Relaxed structures from a DFT study of interstitial N at the asymmetric 52.2° grain boundary (3 -4 0)/(2 -11 10) (Σ75) in bcc Mo

They can include metastable forms and reference structures, such as a clean host or a free molecule. Learned potentials proposed many of the starting structures, and made any amorphous part.

The boundary with its guest (Mo294N2), relaxed in r2SCAN:
296
Lattice="9.4523 0 -0.0071 -3.1508 15.7539 -0.0021 2.8323 -1.0731 31.3787" pbc="T T T"
Mo -1.575 7.877 0
Mo 1.574 7.87 0.012
Mo 0.03 5.661 0.327
Mo 3.179 5.679 0.297
Mo 6.327 5.677 0.292
Mo 1.613 3.463 0.608
Mo 4.767 3.462 0.594
Mo 7.92 3.463 0.619
Mo 3.169 1.249 0.925
Mo 6.313 1.247 0.922
Mo 0.013 1.257 0.941
Mo -1.598 14.807 1.269
Mo 1.553 14.806 1.286
Mo 4.705 14.812 1.277
Mo -0.043 12.619 1.595
Mo 3.103 12.611 1.601
Mo 6.256 12.625 1.588
Mo -1.622 10.407 1.886
Mo 1.535 10.403 1.911
Mo 4.685 10.412 1.896
Mo 0.002 8.172 2.213
Mo 3.151 8.191 2.215
Mo 6.286 8.193 2.197
Mo 1.637 5.983 2.535
Mo 4.767 6 2.516
Mo 7.9 5.984 2.53
Mo 0.057 3.812 2.841
Mo 3.237 3.792 2.758
Mo 6.343 3.791 2.768
Mo 1.643 1.549 3.089
Mo 7.887 1.549 3.118
Mo 4.773 1.552 3.105
Mo -0.044 15.091 3.522
Mo 3.091 15.089 3.519
Mo 6.253 15.125 3.511
Mo -1.658 12.95 3.804
Mo 1.491 12.966 3.84
Mo 4.647 12.955 3.811
Mo -0.084 10.75 4.062
Mo 3.07 10.722 4.097
Mo 6.214 10.756 4.067
Mo 7.847 8.487 4.336
Mo 1.601 8.463 4.402
Mo 4.704 8.523 4.419
Mo 0.073 6.223 4.829
Mo 3.254 6.341 4.784
Mo 6.351 6.312 4.779
N 0.137 4.09 5.025
Mo 4.867 4.139 5.026
Mo 2.055 4.1 5.063
Mo 7.677 4.099 5.055
Mo 3.307 1.831 5.192
Mo 6.37 1.828 5.221
Mo 0.133 1.933 5.152
Mo 4.531 15.345 5.843
Mo -1.749 15.43 5.75
Mo 2.906 13.221 6.119
Mo -0.234 13.259 6.145
Mo 6.111 13.313 6.113
Mo 1.397 15.352 6.053
Mo 1.389 11.011 6.213
Mo 4.559 11.106 6.224
Mo 7.676 11.066 6.217
Mo -0.097 8.772 6.317
Mo 6.263 8.774 6.455
Mo 3.174 8.751 6.654
Mo 8.218 1.826 7.217
Mo 0.277 4.137 7.241
Mo 4.96 6.601 7.155
Mo 2.016 1.907 7.283
Mo 3.514 4.315 7.278
Mo 1.831 6.383 7.298
Mo 8.135 6.621 7.274
Mo 5.123 2.193 7.362
Mo 6.65 4.457 7.379
Mo 1.083 8.803 8.398
Mo 7.85 9.453 8.441
Mo 5.22 10.147 8.465
Mo 2.646 11.042 8.464
Mo -0.042 11.677 8.509
Mo 6.787 12.383 8.517
Mo 4.201 13.207 8.507
Mo 1.492 13.901 8.593
Mo -1.152 14.673 8.6
Mo 5.683 15.391 8.749
Mo 6.169 0.299 8.945
Mo 3.483 1.01 9.218
Mo 0.72 1.921 9.395
Mo 7.572 2.702 9.453
Mo 4.949 3.37 9.604
Mo 2.291 4.105 9.566
Mo 9.139 4.91 9.647
Mo 6.516 5.612 9.75
Mo 3.943 6.285 9.742
Mo 1.386 6.959 10.111
Mo 8.247 7.716 10.211
Mo 5.623 8.415 10.251
Mo 3.064 9.202 10.414
Mo 0.436 10.004 10.597
Mo 7.26 10.708 10.649
Mo 4.642 11.445 10.687
Mo 2.014 12.206 10.763
Mo -0.64 12.93 10.813
Mo 6.191 13.662 10.876
Mo 3.558 14.386 10.975
Mo 0.903 15.081 11.107
Mo 1.398 0.068 11.241
Mo 8.197 0.799 11.348
Mo 5.57 1.526 11.472
Mo 2.92 2.265 11.607
Mo 9.744 3.032 11.713
Mo 7.123 3.76 11.809
Mo 4.483 4.503 11.89
Mo 1.879 5.218 12.006
Mo 8.704 5.955 12.137
Mo 6.095 6.684 12.217
Mo 3.498 7.429 12.336
Mo 0.886 8.169 12.488
Mo 7.714 8.911 12.583
Mo 5.118 9.644 12.677
Mo 2.52 10.395 12.782
Mo -0.12 11.147 12.886
Mo 6.7 11.884 12.966
Mo 4.08 12.608 13.051
Mo 1.443 13.337 13.15
Mo -1.199 14.074 13.246
Mo 5.615 14.797 13.347
Mo 6.128 -0.234 13.458
Mo 3.496 0.5 13.572
Mo 10.3 1.23 13.678
Mo 7.667 1.963 13.785
Mo 5.04 2.699 13.896
Mo 2.417 3.436 14.001
Mo 9.24 4.172 14.108
Mo 6.612 4.906 14.215
Mo 4.004 5.645 14.314
Mo 1.392 6.38 14.435
Mo 8.221 7.117 14.543
Mo 5.606 7.86 14.649
Mo 3.002 8.602 14.759
Mo 0.381 9.344 14.868
Mo 7.206 10.082 14.974
Mo 4.59 10.822 15.075
Mo 1.968 11.559 15.177
Mo -0.662 12.292 15.279
Mo 6.159 13.025 15.38
Mo 3.525 13.755 15.479
Mo 0.891 14.484 15.583
Mo 7.706 15.213 15.681
Mo 8.22 0.188 15.797
Mo 5.586 0.917 15.901
Mo 2.951 1.647 16.001
Mo 9.772 2.38 16.101
Mo 7.142 3.113 16.204
Mo 4.52 3.85 16.305
Mo 1.905 4.59 16.406
Mo 8.729 5.328 16.513
Mo 6.108 6.07 16.621
Mo 3.504 6.812 16.731
Mo 0.89 7.555 16.837
Mo 7.718 8.292 16.946
Mo 5.107 9.026 17.066
Mo 2.499 9.765 17.166
Mo -0.13 10.5 17.272
Mo 6.694 11.236 17.38
Mo 4.07 11.973 17.484
Mo 1.444 12.709 17.596
Mo -1.19 13.442 17.702
Mo 5.614 14.171 17.809
Mo 2.982 14.906 17.923
Mo 3.495 -0.125 18.034
Mo 10.31 0.598 18.134
Mo 7.668 1.335 18.231
Mo 5.03 2.064 18.329
Mo 2.41 2.788 18.414
Mo 9.23 3.525 18.495
Mo 6.59 4.277 18.598
Mo 3.992 5.028 18.703
Mo 1.397 5.761 18.798
Mo 8.224 6.503 18.893
Mo 5.612 7.243 19.045
Mo 3.015 7.988 19.163
Mo 0.406 8.717 19.243
Mo 7.231 9.454 19.375
Mo 4.627 10.169 19.491
Mo 1.987 10.912 19.572
Mo -0.634 11.64 19.668
Mo 6.19 12.407 19.774
Mo 3.54 13.146 19.908
Mo 0.913 13.873 20.033
Mo 7.712 14.604 20.14
Mo 8.208 -0.409 20.273
Mo 5.552 0.286 20.406
Mo 2.919 1.01 20.504
Mo 9.751 1.742 20.567
Mo 7.096 2.465 20.618
Mo 4.468 3.227 20.693
Mo 1.85 3.964 20.732
Mo 8.674 4.668 20.784
Mo 6.046 5.47 20.967
Mo 3.487 6.257 21.129
Mo 0.863 6.956 21.17
Mo 7.724 7.713 21.27
Mo 5.168 8.387 21.639
Mo 2.594 9.06 21.631
Mo -0.029 9.762 21.733
Mo 6.819 10.567 21.815
Mo 4.161 11.302 21.777
Mo 1.538 11.969 21.928
Mo 8.39 12.751 21.986
Mo 5.627 13.662 22.163
Mo 2.941 14.373 22.435
Mo 3.427 -0.719 22.631
Mo 10.262 -0.001 22.78
Mo 7.618 0.771 22.788
Mo 4.909 1.465 22.874
Mo 2.323 2.288 22.864
Mo 9.152 2.995 22.872
Mo 6.464 3.63 22.916
Mo 3.89 4.525 22.915
Mo 1.26 5.219 22.94
Mo 8.028 5.869 22.982
Mo 2.46 10.215 24.001
Mo 3.988 12.479 24.018
Mo 0.976 8.051 24.106
Mo 7.28 8.289 24.083
Mo 5.596 10.357 24.102
Mo 8.834 10.535 24.14
Mo 7.094 12.765 24.097
Mo 4.15 8.071 24.226
Mo 0.893 12.846 24.163
Mo 5.936 5.921 24.727
Mo 2.847 5.898 24.925
Mo 9.207 5.9 25.064
Mo 9.344 1.413 25.235
Mo 1.435 3.606 25.164
Mo 4.552 3.566 25.157
Mo 7.721 3.661 25.167
Mo 7.713 -0.68 25.327
Mo 2.999 1.359 25.268
Mo 6.204 1.451 25.262
Mo 4.579 -0.674 25.537
Mo 10.86 -0.758 25.63
Mo 8.977 12.739 26.228
Mo 2.74 12.844 26.159
Mo 5.803 12.841 26.189
Mo 1.433 10.573 26.325
Mo 7.056 10.572 26.318
N 8.996 10.591 26.345
Mo 4.243 10.533 26.355
Mo 5.856 8.331 26.597
Mo 2.76 8.36 26.602
Mo 9.037 8.449 26.552
Mo 4.406 6.149 26.962
Mo 1.264 6.185 27.044
Mo 7.509 6.209 26.978
Mo 2.896 3.916 27.313
Mo 6.04 3.95 27.284
Mo 9.194 3.922 27.318
Mo 7.619 1.706 27.541
Mo 4.463 1.717 27.57
Mo 10.768 1.722 27.577
Mo 2.857 -0.453 27.87
Mo 6.019 -0.417 27.862
Mo 9.154 -0.42 27.858
Mo 1.223 13.123 28.262
Mo 4.337 13.12 28.276
Mo 7.467 13.123 28.291
Mo 9.053 10.86 28.539
Mo 2.767 10.881 28.612
Mo 5.873 10.88 28.623
Mo 7.473 8.689 28.845
Mo 1.21 8.688 28.85
Mo 4.344 8.672 28.864
Mo 2.824 6.479 29.183
Mo 5.959 6.481 29.166
Mo 9.108 6.5 29.167
Mo 4.425 4.26 29.484
Mo 7.575 4.269 29.47
Mo 10.733 4.265 29.494
Mo 2.854 2.047 29.793
Mo 6.008 2.061 29.78
Mo 9.153 2.053 29.786
Mo 4.406 -0.14 30.103
Mo 7.557 -0.134 30.095
Mo 10.708 -0.136 30.111
Mo 9.097 13.414 30.439
Mo 2.798 13.425 30.459
Mo 5.941 13.423 30.456
Mo 1.19 11.209 30.762
Mo 4.343 11.21 30.787
Mo 7.497 11.209 30.772
Mo 2.783 8.995 31.089
Mo 5.931 8.993 31.083
Mo 9.08 9.011 31.054
Mo 7.536 6.802 31.369
